crystal & symmetry & system & theory & result \\
\hline
BiSeBr & Pmn21 & - & r2SCAN+D4 & E$_{form}$ -0.60 eV per atom \\
MgAg6Sn & Fm-3m & - & r²SCAN & E$_{form}$ -0.02 eV per atom \\
Zn$_{2}$CsAsH$_{2}$ & P$\bar{3}$m1 & - & G₀W₀@r2SCAN (with r2SCAN's spin-orbit coupling added) & theoretical direct QP gap (G₀W₀+SOC) 2.00 eV; theoretical offset of the smallest direct gap above the band gap in G0W0 with SOC 0.23 eV \\
Ni$_{3}$Ti$_{2}$NaSb$_{3}$ & Imm2 & temperature: 300 & Boltzmann equation in PET-OMat (on a structure that the potential relaxed and DFT didn't) & MLIP-BTE ⟨κ$_{lat}$⟩ at room temperature 6.40 W/(m K); MLIP-BTE lattice thermal conductivity κ$_{L}$ in the best-conducting direction at room temperature 7.30 W/(m K); smallest principal value of the MLIP-based BTE lattice thermal conductivity tensor at room temperature 5.20 W/(m K); ratio of largest to smallest principal lattice thermal conductivity at room temperature from the phonon Boltzmann equation with a machine-learnt potential 1.39; directionally averaged lattice thermal conductivity κ$_{L}$ of the isotopically pure crystal at room temperature from the phonon BTE with an ML potential 6.40 W/(m K); average phonon linewidth-to-frequency ratio at room temperature from the Boltzmann transport equation with a machine-learned interatomic potential 0.8 % \\
TaO$_{5}$P & Ama2 & - & r²SCAN & theoretical minimum direct band gap 4.03 eV \\
SnIBr & Imma & - & HSE & theoretical energy gap 1.49 eV \\
BaLi$_{2}$GeSe$_{4}$ & I$\bar{4}$2m & - & r²SCAN & hydrostatic charge constant (d$_{h}$) 0.0 pC/N; largest shear component of the piezoelectric tensor d$_{ij}$ 10.1 pC/N; highest piezoelectric coupling k² for thickness-shear vibration 1.0 % \\
Li2LaCu & Cmcm & - & r²SCAN & net magnetic moment μ 0.05 μ_B/atom \\
Ta$_{2}$B$_{3}$Se & P$\bar{3}$m1 & - & vdW-DF3-opt2 & net magnetic moment μ 0.00 μ_B/atom \\
Li3Ag4In & Im-3m & - & r²SCAN & net magnetic moment μ 0.00 μ_B/atom \\
PaBiO$_{4}$ & R$\bar{3}$m & - & HSE & theoretical minimum direct band gap 4.32 eV; theoretical E$_{g}$ (with SOC) 3.93 eV \\
ThYP$_{2}$ & R$\bar{3}$m & - & r²SCAN & mean atomic volume 24.1 Å³ per atom \\